With HISS + one-dimensional multiphonon theory with HSE06 coupling, we obtain for N incorporated on the O sublattice in anatase TiO2 [I41/amd] (net spin moment: 1 μB for charge +2, 0 μB for charge +1, metastable defect configuration for charge +2) (remark: one charge is never the lowest (negative U); the host also self-traps holes; such values missed their lab check badly, and real capture can be far faster) a σ_p (direct multiphonon, 300 K, q = +1) of 1.2e-20 cm². With r2SCAN + one-dimensional multiphonon theory with HSE06 coupling, we obtain for a substitutional C impurity neighboring interstitial Cl in diamond cubic Si (M_tot = 0 μ_B at q = +1, M_tot = 1 μ_B at q = 0) (remark: other routes probably dominate; such values missed their lab check badly, and real capture can be far faster) a σ_p (direct multiphonon, 300 K, q = 0) of 2.3e-19 cm². Calculations on Zn incorporated on the Ga sublattice neighboring a vacant Ga site in α-GaN (M_tot = 1 μ_B at q = +1, M_tot = 0 μ_B at q = 0) with r2SCAN + one-dimensional multiphonon theory with HSE06 coupling (remark: the same atoms are lower as another defect; other routes probably dominate; depends on where the coupling is taken; such values missed their lab check badly, and real capture can be far faster) yield a direct non-radiative multiphonon capture cross-section for electrons at room temperature, defect initially in charge state +1 of 3.3e-23 cm². With r2SCAN + one-dimensional multiphonon theory with HSE06 coupling, we obtain for Ta incorporated on the Al sublattice in w-AlN (M_tot = 1 μ_B at q = +1, M_tot = 2 μ_B at q = 0) (remark: the carrier changes its orbital on the way; other routes probably dominate; depends on where the coupling is taken; such values missed their lab check badly, and real capture can be far faster) a direct non-radiative multiphonon capture cross-section for electrons at room temperature, defect initially in charge state +1 of 2e-17 cm².